Calculations on hexagonal Ga₂Ni₃Tm (space group P6/mmm) with r²SCAN yield an enthalpy of formation of -0.57 eV atom⁻¹.
With r²SCAN, we obtain for LaAg4Si2 (space group Cmmm) an enthalpy of formation of -0.31 eV atom⁻¹.